Computed values

At the HSE06 level, a Sr_Cs center in tetragonal AuCsH3 (#139) (substituted fraction x = 1/6) shows a calculated max. energy gap near E_F of 2.460 eV and a calculated HOMO-LUMO gap of 0.000 eV.

At the PBEsol level, a neutral P vacancy in InGa3PAs3 (Pmm2) (32-atom cell) (remark: doubtful: the moment doesn't fit the electron count, so bands are partly filled on this k-mesh) shows a calculated max. energy gap near E_F of 0.413 eV and a calculated HOMO-LUMO gap of 0.000 eV.

At the r2SCAN level, a Pb_In center in orthorhombic Al3InPAs3 (#25) (substituted fraction x = 1/4) shows a calculated max. energy gap near E_F of 0.763 eV and a calculated HOMO-LUMO gap of 0.000 eV.

According to M06-SX, a Se_As center in orthorhombic Al3BP3As (#25) (substituted fraction x = 1/4) has a calculated max. energy gap near E_F of 1.311 eV and a calculated HOMO-LUMO gap of 0.000 eV.

According to PBEsol, rhombohedral SnMn2MgO6 (#146) has a calculated max. energy gap near E_F of 0.792 eV and a calculated HOMO-LUMO gap of 0.000 eV.

At the HISS level, CuMoO4-III (P-1) (remark: not the ground state) shows a calculated max. energy gap near E_F of 3.389 eV, a calculated HOMO-LUMO gap of 3.389 eV and a highest spin moment of any atom of 0.802 Bohr magnetons.

Experimentally, undoped Cu2ZnSiS4 (orthorhombic, wurtzite-derived, Pmn21) has a band gap of 2.94 eV. At the evGW0@r2SCAN level, Zr substituting for Zn in Cu2ZnSiS4 (Pmn21) (1 in 4) shows a calculated max. energy gap near E_F of 1.552 eV.

When undoped AgCl (Fm-3m) is measured, the band gap is 3.27 eV (indirect). According to HSE06, a Cu_Ag center (site 1 of 4) in rhombohedral AgCl (#160) (substituted fraction x = 1/16) has a calculated max. energy gap near E_F of 2.293 eV and a calculated HOMO-LUMO gap of 2.293 eV.

According to MS-PBEl, Be substituting for O in 2H-BaNiO3 (P63/mmc) (1 in 18) has a calculated max. energy gap near E_F of 0.418 eV and a calculated HOMO-LUMO gap of 0.160 eV.

At the HSE06 level, a P_S center (site 3 of 6) in monoclinic Zn2Hg2S3Te (#6) (substituted fraction x = 1/12) shows a calculated max. energy gap near E_F of 0.424 eV and a calculated HOMO-LUMO gap of 0.000 eV.

At the PBEsol level, monoclinic Cd3PbS4 (#8) shows a calculated max. energy gap near E_F of 1.295 eV and a calculated HOMO-LUMO gap of 1.295 eV.

According to HSE06, monoclinic InScGe2O7 (#5) has a calculated max. energy gap near E_F of 4.768 eV and a calculated HOMO-LUMO gap of 4.768 eV.

In the lab, InN (F-43m) shows a band gap of 0.61 eV (zincblende, direct). According to CAM-B3LYP, cubic InN (#216) has a calculated max. energy gap near E_F of 3.214 eV and a calculated HOMO-LUMO gap of 3.214 eV.

According to HSE06, KFeCr2O8 (C2/m) (remark: not the ground state) has a calculated max. energy gap near E_F of 2.891 eV, a calculated HOMO-LUMO gap of 2.891 eV and a highest spin moment of any atom of 4.175 Bohr magnetons.

According to PBEsol, a neutral Te_Ga center (next to 1 In, 1 Se and 2 Te) in a sheet of Ga2In6TeSe7 (32-atom supercell) (remark: doubtful) has a calculated max. energy gap near E_F of 0.452 eV.

Measurements on ZnS (phase not stated) find a band gap of 3.67 eV (bulk). At the HSE06 level, trigonal ZnS (#156) shows a calculated max. energy gap near E_F of 3.322 eV and a calculated HOMO-LUMO gap of 3.322 eV.

According to r2SCAN, trigonal AlIn5P2As4 (#156) has a calculated max. energy gap near E_F of 0.566 eV and a calculated HOMO-LUMO gap of 0.566 eV.

At the HSE06 level, rhombohedral TiCaF6 (#148) shows a calculated max. energy gap near E_F of 7.027 eV and a calculated HOMO-LUMO gap of 7.027 eV.

According to r2SCAN, a neutral V_Ir center in rhombohedral AlIrF6 (#148) (32-atom supercell) (remark: doubtful) has a calculated max. energy gap near E_F of 1.849 eV.

According to r2SCANh, monoclinic Zn2Cd2Se3Te (#6) has a calculated max. energy gap near E_F of 1.418 eV and a calculated HOMO-LUMO gap of 1.418 eV.

At the HSE06 level, a Cl_F center in tetragonal SrHF (#129) (substituted fraction x = 1/8) shows a calculated max. energy gap near E_F of 3.955 eV and a calculated HOMO-LUMO gap of 3.955 eV.

At the r2SCAN+D3(BJ)-ATM level, a neutral Se_S center (site 1 of 5) in rhombohedral Zn7S5SeTe (#160) (42-atom supercell) shows a calculated max. energy gap near E_F of 0.763 eV and a calculated HOMO-LUMO gap of 0.763 eV.

At the r2SCAN+rVV10 level, rhombohedral Al2Ga3ScN6 (#146) shows a calculated max. energy gap near E_F of 3.155 eV and a calculated HOMO-LUMO gap of 3.155 eV.

According to HSE06, a Br_Se center in a sheet of Ga4TeSeS2 (substituted fraction x = 1/4) has a calculated max. energy gap near E_F of 2.171 eV and a calculated HOMO-LUMO gap of 0.000 eV.

According to r2SCAN, monoclinic CdMg2Se3 (#9) has a calculated max. energy gap near E_F of 2.464 eV and a calculated HOMO-LUMO gap of 2.464 eV.

At the GW (G0W0@r2SCAN) level, Ge substituting for Nb in TlNbOF4 (C2) (1 in 4) (remark: doubtful) shows a calculated max. energy gap near E_F of 4.347 eV.

At the HSE06 level, monoclinic CaGe2O5 shows a calculated max. energy gap near E_F of 4.646 eV and a calculated HOMO-LUMO gap of 4.646 eV.

According to HSE06, a Sb_Te center (site 2 of 2) in monoclinic Ge4SeTe3 (#8) (substituted fraction x = 1/9) has a calculated max. energy gap near E_F of 0.360 eV and a calculated HOMO-LUMO gap of 0.000 eV.

At the LC-ωPBE level, AlB5N6 (P3m1) shows a calculated max. energy gap near E_F of 10.09 eV and a calculated HOMO-LUMO gap of 10.09 eV.

According to MS1, a Hf_Lu center in alpha-W2LuKO8 (substituted fraction x = 1/4) has a calculated max. energy gap near E_F of 3.338 eV and a calculated HOMO-LUMO gap of 0.000 eV.

Experimentally, undoped Mg2SiO4 (forsterite, Pnma) has a band gap of 8.7 eV (300 K, normal-incidence specular reflectance). At the HSE06 level, Zn substituting for Mg (site 2 of 2) in Mg2SiO4 (P-3m1) (1 in 12) shows a calculated max. energy gap near E_F of 6.180 eV and a calculated HOMO-LUMO gap of 6.180 eV.

At the HSE06 level, a Cl_Se center in monoclinic GaCsSe2 (#15) (substituted fraction x = 1/16) shows a calculated max. energy gap near E_F of 1.441 eV, a calculated HOMO-LUMO gap of 1.354 eV, a net spin magnetization integrated over the cell of 1 Bohr magnetons and a highest spin moment of any atom of 0.254 Bohr magnetons.